MgNiSi2(11-2) (P2_1/m), non-spin-polarized by r²SCAN => surface energy per unit area 1.2 J m-2
CuPt-ordered Ga0.5Al0.5As by HSE => theoretical Eg (direct) 1.72 eV, theoretical fundamental gap including spin–orbit effects 1.61 eV
CeZr11O24 (P1) by r²SCAN => density 5.85 g/cm³, energy above the lowest-energy combination of other phases 21 meV atom⁻¹, cohesive energy 7.46 eV atom⁻¹
ZnBe2Te3 (Imm2) by r²SCAN => density 5.26 g/cm³, energy above the lowest-energy combination of other phases 10 meV atom⁻¹, cohesive energy 3.13 eV atom⁻¹
inverse Heusler Mn2CoSi (F-43m) by r²SCAN => volume per atom 11 Å³/atom
lithium triniobate (P2_1/c), oxygen vacancy (V(O)) by the study of a defect in DD-RSH-CAM (with r²SCAN's lattice and size correction) => deepest defect level from the nearest band edge (DD-RSH-CAM) 1.34 eV, anion vacancy donor level below the conduction band minimum (DD-RSH-CAM) 1.22 eV
Ba8Ca7La8Bi8ZnO48 (C2/m) by r²SCANh => volume per atom 15 Å³/atom
kesterite Ag2ZnGeS4 (I-4) by the study of doping limits (r²SCAN+rVV10, against HSE06's band edges) => depth of the n-type pinning level below the bottom of the conduction band 0.638 eV, p-type doping limit above the VBM 0.26 eV
X1-gadolinium oxyorthosilicate by r²SCAN (remark: the magnetic order is undecided) => net spin moment 0.0 μB/atom
alpha-SnF2 (C2/c) by r²SCAN+rVV10 => net spin moment 0.0 μB/atom
chalcopyrite LiInSe2 (I-42d), (110) surface by r²SCAN+rVV10 => EA (semi-local DFT) 4.08 eV, VBM depth below vacuum (semi-local functional) 6.30 eV
BiAsS3 (Pnma) by HSE => theoretical Eg (direct) 1.62 eV, theoretical fundamental gap including spin–orbit effects 1.52 eV
CaZrSb (I4/mmm) by r²SCAN => ΔHf -0.9 eV atom⁻¹
Na2PdF5 (C2/c) by r²SCAN+rVV10 => theoretical band-gap energy 1.5 eV
SrCaYRuO6 (P2_1) by r²SCAN => density 5.20 g/cm³, energy above the lowest-energy combination of other phases 17 meV atom⁻¹, cohesive energy 5.86 eV atom⁻¹
YVO4 (I41/amd) by r²SCAN+rVV10 => net spin moment 0.0 μB/atom